Calculated properties

## Ag2PS3 (Imm2)
MACE-MPA-0 (machine-learned potential) results
remark: without LO-TO splitting
highest-frequency Γ mode without LO–TO splitting: 435 cm⁻¹

## IrPt₂Al₂ (P3̄m1, no. 164)
PET-OMAD-S (machine-learned potential) results
remark: without LO-TO splitting
highest-frequency Γ mode without LO–TO splitting: 366 cm⁻¹

## GeSi6C (P3m1)
GGA-PBEsol results
remark: without LO-TO splitting
highest-frequency Γ mode without LO–TO splitting: 630 cm⁻¹

## ordered PtSe₀.₅S₀.₅ (Fmmm, no. 69), uniaxial strain ∥ [100]: -0.75%
GGA-PBEsol results
remark: without LO-TO splitting
highest-frequency Γ mode without LO–TO splitting: 400 cm⁻¹